[ωB97M-V//ωB97X-D3(BJ)] gaseous V(OMe), name: methoxovanadium: V 4s share of the orbital emptied by vertical ionization = 69 %, V 3d share of the orbital emptied by vertical ionization = 21 %, share of the orbital emptied by vertical ionization that lies outside the free atoms' occupied shells = 7 %, root-mean-square radius of the orbital emptied by vertical ionization = 1.8 Å